Computed values

- (10$\bar{1}$0) face of GaN with all outermost Ga singly NH$_2$-terminated and all outermost N singly H-terminated, reaction NH2* + H2O2 → OOH* + NH3 (surface group's replacement), 0.99 nm² cell: r2SCAN+rVV10 newly formed Ga–O bond distance in the final state 1.88 angstrom, newly formed H–N bond distance in the final state 1.02 angstrom